Calculated properties

rev-vdW-DF2 gives the ligand-dissociation step Rh(cyclo[CH₂CH₂CHCHCH₂CHCHCH])* ⟶ Rh* + cyclo[CH₂CH₂CHCHCH₂CHCHCH]* at the Rh(111) surface (remark: a much lower path may exist; DFT didn't follow the whole path) a Rh–C distance in the transition state, breaking bond of 2.02 angstrom, a modulus of the imaginary harmonic frequency of the transition structure on a rigid slab of 114 cm-1, a total net Bader charge of the adsorbed species in the TS geometry of -0.10 e and a change in forward activation energy on including zero-point energy of -0.18 eV. rev-vdW-DF2 predicts that the reaction Rh(C2H4)(Cp)* → Rh(C2H4)* + (Cp)* on Si-terminated MnP-type RhSi(011) (axes b < a < c) (remark: the barrier may be far too high, as the path may not begin at the reactant's lowest pose; DFT didn't follow the whole path) has a Rh–C distance in the transition state, breaking bond of 2.27 angstrom, a modulus of the imaginary harmonic frequency of the transition structure on a rigid slab of 59 cm-1, a total net Bader charge of the adsorbed species in the TS geometry of -0.81 e and a change in forward activation energy on including zero-point energy of -0.05 eV.